{"formula": "Al3In9P2Sb10", "sg": "Cm", "xc": "BEEF-vdW", "remark": "doubtful: it includes the strain energy of another functional's geometry", "formation energy per atom [eV atom⁻¹]": -0.11}
{"formula": "Ta2TiNb3Pt2", "sg": "C2", "xc": "MS2", "formation energy per atom [eV atom⁻¹]": -0.49}
{"formula": "Hf2Cr3Ir", "sg": "P63/mmc", "xc": "TM", "remark": "doubtful: it includes the strain energy of another functional's geometry", "formation energy per atom [eV atom⁻¹]": -0.34}
{"formula": "In4Bi", "sg": "C2/m", "xc": "r²SCAN", "remark": "doubtful: it includes the strain energy of another functional's geometry", "formation energy per atom [eV atom⁻¹]": 0.04}
{"formula": "GaI2", "sg": "C2", "xc": "r2SCAN+rVV10", "formation energy per atom [eV atom⁻¹]": -0.73}
{"formula": "HfTaSe2Te2", "sg": "P2/m", "xc": "r2SCAN+rVV10+SOC", "remark": "doubtful: it includes the strain energy of another functional's geometry", "formation energy per atom [eV atom⁻¹]": -0.93}
{"formula": "TiMo3S4Se2Te2", "sg": "Cm", "xc": "rVV10", "formation energy per atom [eV atom⁻¹]": -0.72}
{"formula": "CaY2Pd", "sg": "P4/mmm", "xc": "HSE06", "remark": "doubtful: it includes the strain energy of another functional's geometry", "formation energy per atom [eV atom⁻¹]": -0.46}
{"formula": "Ir3Ni", "sg": "P4/mmm", "xc": "r2SCAN+rVV10", "formation energy per atom [eV atom⁻¹]": 0.03}
{"formula": "SrCoNiP2", "sg": "I-4m2", "xc": "LDA", "remark": "doubtful: it includes the strain energy of another functional's geometry", "formation energy per atom [eV atom⁻¹]": -0.91}
{"formula": "WMoSSe3", "sg": "P2/m", "case": "atomically thin sheet, 1 layer", "xc": "r2SCAN+rVV10", "remark": "doubtful: it includes the strain energy of another functional's geometry", "formation energy per atom [eV atom⁻¹]": -0.69}
{"formula": "KAlSeTe", "sg": "I212121", "xc": "r²SCAN", "formation energy per atom [eV atom⁻¹]": -1.10}
{"formula": "MgCdHg3Te5", "sg": "Imm2", "xc": "AM05", "remark": "doubtful: it includes the strain energy of another functional's geometry", "formation energy per atom [eV atom⁻¹]": -0.34}
{"formula": "Ag2CuTaTe4", "sg": "P-42m", "xc": "PBEsol", "formation energy per atom [eV atom⁻¹]": -0.19}
{"formula": "La4N2O3", "sg": "C2/m", "xc": "r2SCAN+rVV10", "formation energy per atom [eV atom⁻¹]": -2.67}
{"formula": "InAlPSb", "sg": "P2221", "xc": "HSE06", "formation energy per atom [eV atom⁻¹]": -0.32}
{"formula": "Fe4TeSe3S4", "sg": "Cm", "xc": "PET-OMat-S (machine-learned potential)", "formation energy per atom [eV atom⁻¹]": -0.34}
{"formula": "La4HfAs5", "sg": "I4", "xc": "r2SCAN+SOC", "remark": "doubtful: it includes the strain energy of another functional's geometry", "formation energy per atom [eV atom⁻¹]": -1.65}
{"formula": "Hf4PtPd", "sg": "P4/mmm", "xc": "PET-OMat-S (machine-learned potential)", "formation energy per atom [eV atom⁻¹]": -0.64}
{"formula": "Mo4S2Te3Se3", "sg": "Pm", "xc": "rVV10", "formation energy per atom [eV atom⁻¹]": -0.50}
{"formula": "LaCuRhGe2", "sg": "I-4m2", "xc": "HSE06", "remark": "doubtful: it includes the strain energy of another functional's geometry", "formation energy per atom [eV atom⁻¹]": -0.77}
{"formula": "Pd2Au2Ag3", "sg": "C2/m", "xc": "HSE06", "remark": "doubtful: it includes the strain energy of another functional's geometry", "formation energy per atom [eV atom⁻¹]": -0.14}
{"formula": "Sr3Hf2O7", "sg": "Ccce", "xc": "vdW-DF-cx", "remark": "doubtful: it includes the strain energy of another functional's geometry", "formation energy per atom [eV atom⁻¹]": -3.65}
{"formula": "Rb5AuO2Te", "sg": "P4/mmm", "xc": "PBEsol", "formation energy per atom [eV atom⁻¹]": -1.03}